crystal & space group & case & functional & result & measured \\
\hline
D022 VAl3 & I4/mmm & -0.8% uniaxial strain along [100] & PBEsol & lowest optical phonon at the zone centre (negative if imaginary) 221.7 cm⁻¹ & - \\
Cu3In & Pm-3m & - & PET-MAD-S 1.6 (machine-learned potential) & formation energy 0.02 eV/atom & - \\
Ga4B3Sb7 & R3m & - & PET-OMAD-S (machine-learned potential) & formation energy 0.23 eV/atom & - \\
magnesium mercury telluride (Mg2HgTe3) & Cc & - & HSE06 & lattice constant a 7.952 Å; lattice constant b 13.77 Å; lattice constant c 7.970 Å; density 5.106 g/cm³; mean distance to the nearest neighbour 2.803 Å; β of the conventional cell 109.6 ° & - \\
LaRu2P2 & Fmmm & - & HSE06 & calculated band gap 0.00 eV & LaRu2P2 (I4/mmm): band gap = 0 eV (a metal, no gap) \\
CuInSb & P3m1 & - & PBEsol & density of states within about 0.2 eV of the Fermi level 0.413 states/eV per atom; mean Fermi velocity 10.73 10⁵ m/s; shear modulus (Hill average) 14.67 GPa; Young's modulus (Hill average) 40.56 GPa; elastic constant C11 85.03 GPa; elastic constant C12 44.31 GPa & - \\
InGaAl2P4 & R3m & - & HSE12s & calculated band gap 1.79 eV & - \\
Sc-Zn-Ag compound ScZnAg2 & P4mm & - & SevenNet-0 (machine-learned potential) & elastic constant C44 22.71 GPa; Poisson's ratio (Hill average) 0.416 & - \\